DFT results

Formula; Symmetry; Case; Method; Remark; Calculated band gap [eV]
LaDyO3; Pnma; -; r²SCAN+rVV10; 4f levels left out; 4.97
InAl4As5; Imm2; -; r²SCAN+rVV10; -; 1.57
Ga1 Ge2 Li1 O6; C2/c, No. 15; -; r²SCAN+U; -; 3.39
β-HfMo2O8; -; -; DD-RSH-CAM with spin-orbit coupling; -; 5.55
Au1 Cl2; P-1, No. 2; -; HSE; -; 1.42
Cu4 Si2 Zr1; P4_2/mnm, No. 136; -; r²SCAN; -; 0.00
Mn5 O13 Sr5; P4/m, No. 83; -; HSE; -; 1.99
Ga1 La1 Te2; P2_1/m, No. 11; start: r²SCAN; GW (G0W0 from r²SCAN); -; 1.60
In2 O9 Sc4; P-1, No. 2; -; r²SCAN+rVV10; -; 4.08
As3 Ca2 P1 Si2; C2, No. 5; -; r²SCANh; -; 1.85
Al2 C1 Te1; I-42d, No. 122; -; HSE; -; 1.40
La2Bi2Ti3O12; I4/mmm; -; HSE; -; 3.54